DFT results

Calculations on the reaction Co* + TMEDA(g) → Co(TMEDA)* (TMEDA = tetramethylethylenediamine) at a top Co atom (originally bonded to 5 Cl) on (10-14) facet of CoCl2 (surface area of 1.49 nm² per cell) with HSE06-D3(BJ)//r2SCAN+rVV10 (remark: not checked against measurements) yield a ligand-uptake reaction energy of -1.54 eV.
Calculations on Ga-doped polar orthorhombic Hf0.5Zr0.5O2 (Pca2₁) with Ga on 18.8% of cation sites and charge-compensating vacancies on 4.69% of O sites (fully relaxed, single Hf13Zr13Ga6O61 SQS) with HSE06 yield a mean static dielectric constant at fixed strain of 23.3, a static k value along the long a-axis at fixed strain of 20.9, a constant-strain static dielectric constant, b-axis component of 23.8 and a polar-axis (c) static dielectric constant, strain-clamped of 25.1.
Calculations on one Mn atom on free-standing monolayer h-BN with a single B vacancy, at 2% biaxial tension (where it lands, in a periodic sheet of 71 atoms) with HSE06+rVV10 on r2SCAN+rVV10 geometries yield a highest occupied level relative to vacuum on the atom side of -5.32 eV and a lowest unoccupied eigenvalue aligned to the electrostatic vacuum potential on the atom's side of -3.37 eV.
With r2SCAN+rVV10, we obtain for single Ir atom on freestanding monolayer h-BN with a tetravacancy (one N and its three nearest neighbours missing) (remark: not checked against measurements; the atom falls into the opening, which then holds it; leaving the opening costs more) a through-sheet diffusion barrier from where the atom lands of 0.00 eV.
Calculations on the reaction Si-O + NH3 → Si-NH2 + H-O of one molecule with one Si-O bond in fluorosilicate glass (SiOF) with 7% F (modelled as Si36F8O68) (at one 1.62 Å bond picked as typical, with the attacked Si bonded to 4 O, and the leaving O to 2 Si at an angle of 141° to the bond) with PBE0-D3(BJ) on r2SCAN+rVV10 geometries (remark: not checked against measurements; the glass is a bond-switching model) yield a pre-reaction complex (PRC) formation energy from the free gas molecule and the empty glass host of -0.40 eV.
With r2SCAN+rVV10, we obtain for germanium-doped ZrO2, antipolar orthorhombic phase (Pbca), dopant concentration 6.25% of cation sites (coherent with the (111) plane of the polar phase at +3% biaxial strain, in its own most stable orientation, one SQS supercell (Zr30Ge2O64)) a V/N_cation of 34.72 Å3 and a σ∥ (mean in-plane stress, tensile positive) of 9.7 GPa.
Calculations on solid Ti(C15H27NSi)(C4H6) (C15H27NSi has SMILES Cc1c(C)c(C)[c-]([Si](C)(C)[N-]C(C)(C)C)c1C, C4H6 has SMILES C=CC=C) (molecular crystal, space group P212121, 4 formula units per primitive cell, an ordered model of a disordered crystal) with rev-vdW-DF2 yield a ρ of 1.210 g/cc, a length of the shortest crystallographic axis of 10.317 Å, an intermediate lattice parameter of 12.314 Å and a maximum cell length of 15.189 Å.
With r2SCAN+rVV10, we obtain for pyridine adsorbed on Si0.5Ge0.5(100)-(2×1), with one H on each dimer atom (adsorbed as the whole molecule, 0.82 per square nanometre) (remark: one random arrangement of the alloy) a deformation energy of the substrate of 0.01 eV, an adsorbate deformation energy of 0.01 eV, an interaction energy of the deformed adsorbate and surface of -0.34 eV and a nonlocal dispersion component of E_ads of -0.20 eV.
With rev-vdW-DF2, we obtain for the reaction Ir(acac)(CO)2* → Ir(acac)(CO)* + CO* on Al/Ir-terminated IrAl(110) (acac: acetylacetonate) (remark: this method missed its lab check) a forward barrier Ea,fwd, referenced to the adsorbed reactant of 0.53 eV and a transition-state level on the energy profile, with the gas-phase reactant as zero of -2.19 eV.
With ωB97M(2)//PBE0-D3(BJ), we obtain for the gas-phase reaction HfCl → Hf + Cl (remark: not checked against measurements; spin-orbit coupling is treated only roughly) a reaction enthalpy for bond cleavage at 298 K of 472.8 kJ mol⁻¹.
With RPBE//rev-vdW-DF2, we obtain for SiH2F2 on Si-terminated RhSi(011) in the MnP structure, indexed with b < a < c (remark: the same calculation in rev-vdW-DF2 missed its lab check; some starts fell apart, so it may be short-lived) a ΔE_ads (negative for stable adsorption) of 0.06 eV and a formation energy taking HF(g), SiH4(g) and H2(g) as reference states of -2.16 eV.
Calculations on thermal ALD of NiSi on Ni/Si-terminated NiSi(111) from Ni(CO)4, then SiH3Cl (doses: 10 Pa for 2 s then 100 Pa for 10 s, with 5 s purges) with a mean-field microkinetic model on RPBE//rev-vdW-DF2 (worse than guessing on published processes) (remark: this model missed its lab check; growth from the precursor alone may be false; the model has no sink for the precursor's carbon, so any that stays limits growth; no growth of NiSi; that may be false, as this functional puts deposition too far uphill; not yet steady) yield a net per-cycle Ni growth at 400 °C of 0.00 atoms/nm² and a net per-cycle Si growth at 400 °C of 0.0061 atoms/nm².